Compound  Case  Functional  Remark  Isotropic ⁶⁹Ga hyperfine coupling a [MHz]  Axial ⁶⁹Ga hyperfine coupling b (A∥ = a + 2b) [MHz]
wurtzite GaN  Zn–In complex (Zn_Ga–In_Ga), charge 0, spin 1/2, about Cs symmetry, nucleus: Ga with 4 N at 1.93 to 1.96 Å, 5.04 Å from the atom with the most spin, mean of 2 alike  PBEsol on HSE06 geometries  the isotropic part lacks core polarization  -10.5  2.17